DFT results

r2SCAN+U predicts that sarcopside-type cobalt phosphate (at 600 kelvin) has a frequency below which heat is carried in 100 nm grains (50%) of 72 cm-1 and a frequency below which heat is carried in 100 nm grains (90%) of 214 cm-1.
DFT-r2SCAN gives orthorhombic ScSbO4 in Cmmm (at 300 kelvin) a frequency below which heat is carried in 100 nm grains (50%) of 149 cm-1 and a frequency below which heat is carried in 100 nm grains (90%) of 343 cm-1.
DFT-r2SCAN predicts that ilmenite-type ZnSnO3 in R-3 (at 600 K) has a frequency below which heat is carried in 100 nm grains (50%) of 75 cm-1 and a frequency below which heat is carried in 100 nm grains (90%) of 239 cm-1.
DFT-r2SCAN gives tetragonal YbClF in P4/nmm (at 600 kelvin) a frequency below which heat is carried in 100 nm grains (50%) of 61 cm-1 and a frequency below which heat is carried in 100 nm grains (90%) of 277 cm-1.
DFT-r2SCAN gives rhombohedral Mg2InTaO6 in R3 (at 600 kelvin) a frequency below which heat is carried in 100 nm grains (50%) of 79 cm-1 and a frequency below which heat is carried in 100 nm grains (90%) of 161 cm-1.
DFT-r2SCAN predicts that Be2GeSiN4 in I-4 (at 300 K) has a frequency below which heat is carried in 100 nm grains (50%) of 188 cm-1 and a frequency below which heat is carried in 100 nm grains (90%) of 513 cm-1.
r2SCAN+U gives rhombohedral Mg5Ni3O8 in R-3m (at 300 kelvin) a frequency below which heat is carried in 100 nm grains (50%) of 156 cm-1 and a frequency below which heat is carried in 100 nm grains (90%) of 388 cm-1.
DFT-r2SCAN predicts that hexagonal SrCdOS in P63mc (at 300 kelvin) has a frequency below which heat is carried in 100 nm grains (50%) of 72 cm-1 and a frequency below which heat is carried in 100 nm grains (90%) of 177 cm-1.